PBE+U run on Cs2KMn2F7 in I4/mmm finished: theoretical gap between filled and empty bands at the mesh's k-points, which can be wider than the band gap (0 if under 0.1 eV) = 4.08 eV